First-principles data

TaLaSr2O6 (R-3, #148), at the lattice parameters of Ba2LaTaO6 by DD-r2SCANH -> calculated band gap 5.99 eV